Simulation summary

| compound | case | theory | remark | ¹⁷O C_Q [MHz] |
|---|---|---|---|---|
| low-density amorphous structure of InGaZnO4 at 4.75 grams per cubic centimetre | O atom (bonded to 2 In and 1 Ga at 1.84 to 2.14 Å), defect-free, quenched sample 1 | LAK on r²SCAN geometries | such values missed their lab check; a learned potential made the glass | 4.08 |